Calculated properties

Within r²SCAN, Sr2PdCuAs2 (Amm2) is found to have a cell length a of 8.818 angstrom, a b lattice parameter of 4.262 angstrom, a lattice parameter c of 7.388 angstrom, a D_calc of 5.920 g/cc, an average distance from each atom to its closest neighbor of 2.740 angstrom and a mean separation ⟨d⟩ between copper and its 3 closest neighbors of 2.462 angstrom.
Within HSE06, the (110) surface of TiIr2In (P4/mmm) (4.2 Å film) (remark: doubtful: it includes the strain energy of another functional's geometry) is found to have a surface energy γ of 2.1 J m-2.
the (10-10) Hf6GeAs2 surface (P-62m) (12.4 Å thick layer) was studied in HSE06, where its calculated Eg equals 0.0 eV.
Within HSE06, a neutral In-on-Sc antisite (12-fold site) in Sc3InO2 (Pmmn) (24-atom cell) is found to have an average DOS within approximately ±0.4 eV of the Fermi level of 0.199 states/eV per atom.
Within r²SCAN, a substitutional Ag impurity at the Au site in CsAuTe2Se (C2/c) (1 of 6 replaced) is found to have a calculated largest eigenvalue gap in the neighborhood of the Fermi level of 0.923 eV and a calculated energy gap between occupied and unoccupied states of 0.923 eV.
Within SevenNet-0 (machine-learned potential), Ba3Mg2Cd2Au4 (Imm2) is found to have an E_f of -0.6 eV atom⁻¹.
A (010) slab of cadmium telluride (CdTe) (Pbca) (9.2 Å thick layer) was studied in HSE06, where its electron affinity equals 3.5 eV. When CdTe (F-43m) is measured, the electron affinity is 4.28 eV (p-type).
Within LDA, a (10-10) slab of Co-Pd compound Co5Pd (P-3m1) (4.4 Å thick layer) is found to have a workfunction of 4.8 eV.
Within r²SCAN, a substitutional Ti impurity at the Hf site in hafnium antimonide (HfSb2) (I4/mcm) (1 of 8 replaced) is found to have an average DOS within approximately ±0.4 eV of the Fermi level of 0.293 states/eV per atom.
Within AM05, Ba2SrS3 (P-3m1) is found to have a calculated minimum direct band gap of 2.534 eV.
Within r²SCAN, a substitutional C impurity at the N site (next to 3 Nb and 3 Zr) in ordered ZrTa0.5Nb1.5N3 (Pm) (1 of 12 replaced) is found to have a substitution energy of 1.5 eV.
Within HSE06, a neutral Ni vacancy (6-fold site) in CeNiZn (P-62m) (27-atom cell) is found to have an average DOS within approximately ±0.4 eV of the Fermi level of 0.775 states/eV per atom.
A neutral H vacancy in ferroelectric RDP (RbH2PO4) (relative to the pure elements, supercell of 32 atoms) was studied in PBEsol, where its formation energy E_f equals 3.2 eV.
NbWSSe3 (Pmn21) was studied in rVV10, where its E_f equals -0.7 eV atom⁻¹.
WCoPt (Imm2) was studied in PBEsol, where its shear sound speed (polycrystalline) equals 2.754 km s⁻¹ and its Debye characteristic temperature from elastic data equals 385.2 K.
the Au-Ag-Zn compound AuAg5Zn6 (Cmmm) was studied in r²SCAN, where its average volume per atom equals 16 Å³/atom.